DFT results

r2SCAN with hybrid band edges run on 4H-SiC/P₀.₇Si₀.₃O₂.₃₅ interface (remark: a learned potential made the glass; this method failed a lab check: barrier for electrons) finished: ΔEc (P₀.₇Si₀.₃O₂.₃₅ minus 4H-SiC) = 4.763 eV
r2SCAN+rVV10 with HSE06 band edges run on Pm-3m CuAu3(110) on F-43m GaN(110) (remark: this method failed a lab check: a barrier's change between two metals on one substrate) finished: electron Schottky barrier = 1.32 eV, hole Schottky barrier = 1.69 eV
r2SCAN+rVV10 with HSE06 band edges run on 1L-ZrNCl contacted by Al(110) (remark: this method failed a lab check: a barrier's change between two contacts, against spectra) finished: electron Schottky barrier = 0.159 eV, hole Schottky barrier = 2.723 eV
r2SCAN with HSE06 band edges run on HfW2 on GaN(10-10) (remark: this method failed its lab check) finished: electron Schottky barrier = 0.61 eV, hole Schottky barrier = 2.55 eV
r2SCAN+rVV10 with HSE06 band edges run on Ba₂ZrO₄(110) [I4/mmm] covered by MoO₂(100) [P4₂/mnm] (remark: this method failed a lab check: a barrier's change between two metals on one substrate) finished: electron Schottky barrier = 1.96 eV, hole Schottky barrier = 2.65 eV
r2SCAN with HSE06 band edges run on Sr₅Si₃ on top of Si(110) finished: electron Schottky barrier = 0.45 eV, hole Schottky barrier = 0.67 eV
r2SCAN+rVV10 with HSE06 band edges run on film of Os(0001) on Si₃N₄(0001) (α-silicon nitride structure) finished: electron Schottky barrier = 3.54 eV
r2SCAN+rVV10 with HSE06 band edges run on KLaTe₂(10-14) [R-3m] covered by Ag(111) [Fm-3m] (remark: this method failed a lab check: a barrier's change between two metals on one substrate) finished: electron Schottky barrier = 0.44 eV, hole Schottky barrier = 1.52 eV
r2SCAN+rVV10 with HSE06 band edges run on 1L-h-BN contacted by NiAl(110) finished: electron Schottky barrier = 3.328 eV, hole Schottky barrier = 2.293 eV
r2SCAN with HSE06 band edges run on α-FeSi2 on Si(110), with segregated P (remark: this method failed its lab check) finished: electron Schottky barrier = 0.21 eV, hole Schottky barrier = 0.91 eV
r2SCAN with HSE06 band edges run on CoSi on top of Si(100), with Hf segregation (remark: this method failed its lab check) finished: electron Schottky barrier = 0.37 eV, hole Schottky barrier = 0.75 eV
r2SCAN+rVV10 with HSE06 band edges run on BaZrO₃(100) [Pm-3m] covered by RuB₂(001) [Pmmn] (remark: this method failed a lab check: a barrier's change between two metals on one substrate) finished: electron Schottky barrier = 1.61 eV, hole Schottky barrier = 3.07 eV
r2SCAN+rVV10 with HSE06 band edges run on film of Bi(0001) on Nb₂O₅(111) (B-type pentoxide structure) finished: electron Schottky barrier = 0.56 eV
r2SCAN with HSE06 band edges run on Ir on β-Ga2O3(001) (remark: this method failed its lab check) finished: electron Schottky barrier = 1.36 eV, hole Schottky barrier = 2.83 eV [experimental value: Ir on Ga2O3 (β): Schottky barrier for electrons 1.29 eV (n-type, e-beam evaporated contact, ideality factor 1.45, I-V)]
r2SCAN with HSE06 band edges run on NiB on Ge(001) (remark: this method failed its lab check) finished: electron Schottky barrier = 0.63 eV, hole Schottky barrier = 0.03 eV
r2SCAN with HSE06 band edges run on Zr₂Cu on top of ZnSe(001) (remark: this method failed its lab check) finished: electron Schottky barrier = 0.71 eV, hole Schottky barrier = 1.58 eV
r2SCAN+rVV10 with HSE06 band edges run on La₃TaO₇(110) [Cmcm] covered by As(0001) [R-3m] (remark: this method failed a lab check: a barrier's change between two metals on one substrate) finished: electron Schottky barrier = 1.96 eV, hole Schottky barrier = 2.97 eV
r2SCAN with hybrid band edges run on 4H-SiC/P₀.₉Hf₀.₁O₂.₄₅ interface (remark: a learned potential made the glass; this method failed a lab check: barrier for electrons) finished: ΔEc (P₀.₉Hf₀.₁O₂.₄₅ minus 4H-SiC) = 4.723 eV
r2SCAN+rVV10 with HSE06 band edges run on BaGeO₃(001) [P2₁2₁2₁] covered by Ag₃Sn(021) [Pmmn] (remark: this method failed a lab check: a barrier's change between two metals on one substrate) finished: electron Schottky barrier = 1.31 eV, hole Schottky barrier = 4.20 eV
r2SCAN+rVV10 with HSE06 band edges run on SrS₂(112) [I4/mcm] covered by Gd₂BiO₂(103) [I4/mmm] (remark: this method failed a lab check: a barrier's change between two metals on one substrate; 4f levels left out) finished: electron Schottky barrier = 1.70 eV, hole Schottky barrier = 0.67 eV
r2SCAN with HSE06 band edges run on ErS on top of diamond(110) (remark: this method failed its lab check; 4f levels left out) finished: electron Schottky barrier = 4.21 eV, hole Schottky barrier = 1.09 eV
r2SCAN+rVV10 with HSE06 band edges run on Fd-3m NdMg2(100) on P42/mnm FeGa3(001) (remark: this method failed a lab check: a barrier's change between two metals on one substrate; 4f levels left out) finished: electron Schottky barrier = 0.59 eV, hole Schottky barrier = 0.33 eV
r2SCAN with HSE06 band edges run on HfSi₂ on top of Si(111), with F segregation (remark: this method failed its lab check) finished: electron Schottky barrier = 0.51 eV, hole Schottky barrier = 0.61 eV
r2SCAN+rVV10 with HSE06 band edges run on P63/mmc RhTe(10-10) on P-3m1 HfS2(0001) (remark: this method failed a lab check: a barrier's change between two metals on one substrate) finished: electron Schottky barrier = 0.30 eV, hole Schottky barrier = 1.54 eV
r2SCAN+rVV10 with HSE06 band edges run on Mo(110) on Nb2O5(111) (B-type pentoxide structure) finished: electron Schottky barrier = 0.48 eV
r2SCAN with HSE06 band edges run on ScB2 on AlGaN2(10-10) (remark: this method failed its lab check) finished: electron Schottky barrier = 1.67 eV, hole Schottky barrier = 2.51 eV
r2SCAN with HSE06 band edges run on LaS on top of β-Ga₂O₃(100) (remark: this method failed its lab check) finished: electron Schottky barrier = 0.14 eV, hole Schottky barrier = 4.05 eV
r2SCAN+rVV10 with HSE06 band edges run on SiGe(110) [F-43m] covered by Ti₂InN(0001) [P6₃/mmc] (remark: this method failed a lab check: a barrier's change between two metals on one substrate) finished: electron Schottky barrier = 0.58 eV, hole Schottky barrier = 0.43 eV
r2SCAN+rVV10 with HSE06 band edges run on P63/m Nb3S4(11-20) on C2/c Ta2O5(110) (remark: this method failed a lab check: a barrier's change between two metals on one substrate) finished: electron Schottky barrier = 1.11 eV, hole Schottky barrier = 3.58 eV
r2SCAN+rVV10 with HSE06 band edges run on Cs₂PtC₂(10-10) [P-3m1] covered by Ag(111) [Fm-3m] (remark: this method failed a lab check: a barrier's change between two metals on one substrate) finished: electron Schottky barrier = 1.47 eV, hole Schottky barrier = 0.04 eV
r2SCAN with hybrid band edges run on Ga₂AsP/Y₀.₆Si₀.₄O₁.₇ interface (remark: a learned potential made the glass; this method failed its lab check) finished: ΔEc (Y₀.₆Si₀.₄O₁.₇ minus Ga₂AsP) = 2.243 eV, ΔEv (barrier for holes from Ga₂AsP into Y₀.₆Si₀.₄O₁.₇) = 2.848 eV
r2SCAN+rVV10 with HSE06 band edges run on CaCd₂As₂(0001) [P-3m1] covered by Ir₂Si(001) [Pnma] (remark: this method failed a lab check: a barrier's change between two metals on one substrate) finished: electron Schottky barrier = 0.66 eV, hole Schottky barrier = 0.25 eV